optB88-vdW gives Sr6GaP5 (space group P63/mcm) (remark: doubtful: it includes the strain energy of another functional's geometry) a formation enthalpy of -1.2 eV per atom. SCAN gives a freestanding sheet of Hf1 S5 Se1 Sn2 a calculated minimum direct band gap of 1.563 eV. PBEsol gives La1 Na1 O6 Ti2 (space group #121) (-1.5% uniaxial strain along [001]) a strain energy Es of 2.461 meV/atom and a uniaxial stress (tension positive) of -4.517 GPa. PBEsol predicts that Al4 Cu3 Ni1 (space group #47) (remark: doubtful: the k-mesh, or the interpolation on it, may be too coarse) has a density of states within about 0.2 eV of the Fermi energy of 0.214 states/eV per atom. PBE gives Ge2 Pb1 Sn1 (space group #115) a density of states at the Fermi level of 0.103 states/eV per atom. r2SCAN gives spinel CuRh2Se4 (+1.6% biaxial strain in the (001) plane, other dimensions held) an average nearest-neighbor distance ⟨dNN⟩ of 2.453 Å, a minimum first-shell distance around Rh of 2.501 Å and a longest Rh bond length in the first coordination shell of 2.508 Å. HSE06@PBE predicts that Pb1 Si9 (space group #82) (+5.4% shear strain between [110] and [001]) has a calculated minimum direct band gap of 1.321 eV. PBEsol predicts that As3 In1 O4 Se2 (space group #38) has a density of states within about 0.2 eV of the Fermi energy of 0.090 states/eV per atom. PBE gives ordered InSb0.5As0.5 (space group #115) a lowest optical phonon frequency at Γ (imaginary shown as negative) of 35.29 cm^-1. PET-MAD-S 1.6+D3(BJ) (machine-learned potential) gives B2NP (space group P-6m2) (remark: without LO-TO splitting) an ω_max(Γ) of 1392 cm^-1. PBEsol gives Fe1 Ni3 (space group #166) a density of states within about 0.2 eV of the Fermi energy of 1.202 states/eV per atom, a ⟨vF⟩ of 2.692 10⁵ m/s, a spin polarisation of the electronic states near the Fermi level of -65.83 % and a largest local magnetic moment (spin contribution) of 2.444 μB. When Fe1 Ni3 (Pm-3m) is measured, the ordered moment is 3 μB (for Fe, ordered alloy, approximate value, neutron scattering). PBEsol gives a sheet of Sb2SeTe2 (-0.8% biaxial strain in its plane) (remark: doubtful) an ionisation energy of 4.9 eV. LDA gives Ca2 O6 Pb1 Zr1 (space group #123) a lowest optical phonon frequency at Γ (imaginary shown as negative) of -244.1 cm^-1, an orientationally averaged electronic relative permittivity εr,∞ of 4.788, a direction-averaged n(0) of 2.188 and an optical birefringence (extraordinary minus ordinary) of -0.021. MACE-MPA-0 (machine-learned potential) predicts that As1 Ga1 (-3% biaxial strain in the (001) plane, other dimensions held) has a lowest optical phonon frequency at Γ (imaginary shown as negative) of 266.1 cm^-1. PET-MAD-S 1.6 (machine-learned potential) gives calcite-type ZnCO3 a lowest optical phonon frequency at Γ (imaginary shown as negative) of 144.0 cm^-1. PBE predicts that Al1 N3 Sc2 (space group #164) (+1.6% uniaxial strain along [0001], other dimensions held) has a strain energy Es of 3.520 meV/atom and a uniaxial stress (tension positive) of 7.331 GPa.